Simulation summary

Calculations on ZrN (P6<sub>3</sub>/mmc, #194) with PW91 yield a density of states within about 0.2 eV of the Fermi energy of 0.276 states/eV per atom and an average electron speed at the Fermi level of 4.565 10⁵ m/s.